| Compound | Symmetry | System | Theory | Remark | Average electron effective mass [m₀] | expt. |
|---|---|---|---|---|---|---|
| triclinic C$_{20}$H$_{17}$ClN$_2$O$_4$ | P1, No. 1 | pressure: 3 GPa | r2SCAN+D3(BJ) | doubtful | 5.32 | - |
| Cs2N3I | P4/mbm | - | rSCAN | doubtful | 0.67 | - |
| tetragonal BaCdO$_2$ | P4/nmm, No. 129 | - | mTASK | - | 0.29 | - |
| rhombohedral NaCdI$_3$ | R$\bar{3}$, No. 148 | under biaxial strain of -1% in the (0001) plane | PBEsol+D3(BJ) | - | 0.26 | - |
| rhombohedral strontium metaplumbate | R$\bar{3}$c, No. 167 | - | MS-B86bl | - | 0.52 | - |
| monoclinic C$_{10}$H$_4$Br$_2$N$_4$S$_4$ | P2$_1$/c, No. 14 | pressure: 2 GPa | r2SCAN+D3(BJ) | - | 1.55 | - |
| SnS2 | - | sheet, +1.2% biaxial strain in its plane | r2SCAN | - | 0.38 | - |
| triclinic GaB$_4$As$_3$PSb | P1, No. 1 | - | BLYP+D3(BJ) | doubtful | 0.32 | - |
| 15R-carborundum | - | under uniaxial strain of +0.8% in the [1$\bar{1}$00] direction | GFN1-xTB (tight binding) | doubtful | 0.56 | unstrained SiC (15R, R3m): electron mass = 1 m_e |
| Hg3Mg5S7Se | P3m1 | -2% biaxial strain in the (0001) plane | rSCAN | - | 0.21 | - |
| monoclinic C$_9$H$_{14}$I$_6$N$_2$O$_4$ | P2$_1$, No. 4 | - | rVV10 | - | 1.94 | - |
| triclinic C$_{12}$H$_{10}$P$_2$Te$_2$ | P1, No. 1 | - | r2SCAN+D3(BJ) | doubtful | 2.39 | - |
| tetragonal CsCuC$_2$ | P4/mmm, No. 123 | - | r2SCAN+D3(BJ) | - | 0.44 | - |
| trigonal TiP$_2$O$_6$F$_2$ | P$\bar{3}$m1, No. 164 | - | HSE06+D3 | - | 1.38 | - |
| monoclinic Au$_2$SiO$_3$ | P2$_1$/m, No. 11 | - | GAM | - | 1.06 | - |
| orthorhombic Hf$_2$TiSiO$_8$ | Cmm2, No. 35 | under biaxial strain of -2% in the (001) plane | PBEsol | doubtful | 1.55 | - |
| monoclinic Li$_2$SrGeS$_3$Se | Cm, No. 8 | in the unit cell of Li$_2$BaGeS$_3$Se | WC | - | 0.43 | - |
| triclinic MgPb$_3$TeS$_2$Se | P1, No. 1 | pressure: 1 GPa | r2SCAN | - | 0.27 | - |
| monoclinic TeAsI | P2$_1$/m, No. 11 | under biaxial strain of +2.4% in the (100) plane | PBEsol+D3(BJ) | doubtful | 0.23 | - |
| monoclinic Cd$_3$SbBr$_3$ | Pm, No. 6 | - | MS-PBEl | - | 0.17 | - |
| monoclinic MnGeCl$_4$ | C2/m, No. 12 | - | r2SCAN+rVV10 | doubtful | 1.87 | - |
| tetragonal MgSn$_5$O$_6$ | P4mm, No. 99 | pressure: 3 GPa | rev-vdW-DF2 | doubtful: the gap is so narrow that the bands may be inverted | 0.30 | - |
| monoclinic ruthenium tetraoxide | C2/c, No. 15 | biaxially strained by +2% in the (001) plane, cell otherwise fixed | LDA | - | 2.26 | - |
| lanthanum(III) iodide | - | two-dimensional (2D) nanosheet | HSE06 | - | 1.00 | - |